Task: estimate the PBEsol ΔSCF on r2SCAN+rVV10 geometries result for a surface Mg atom (bonded to 5 O, and to O of the adsorbate; 0.1 Å above the adsorbate-free surface's top heavy atom) beside intact adsorbed iPrOH on bare MgO(100) (coverage 0.71 per nm²).
Answer: Mg 2p3/2 binding energy shift relative to the substrate peak 0.53 eV